crystal  theory  remark  result
R-3m B6O(0001) on F-43m InSb(111)A  r2SCAN+rVV10 with HSE06 band edges  -  VBM of the film relative to the substrate -2.18 eV; CBM of the film relative to the substrate 0.532 eV
cubic FeCo (110)/rhombohedral barium titanate (11$\bar{2}$0)  r2SCAN+rVV10  this method failed a lab check: work of separation  work of separation per unit area 1.57 J m⁻²
1L-indium oxybromide/1L-WTeSe  r2SCAN+rVV10 with HSE06 band edges  -  CBM of the top layer relative to the bottom layer -0.334 eV
cubic rubidium bromide (100)/scheelite-type hafnium germanate (001)  r2SCAN+rVV10  -  work of separation per unit area 0.361 J m⁻²; shortest interatomic distance across the interface 3.00 Å; interface dipole potential -1.25 eV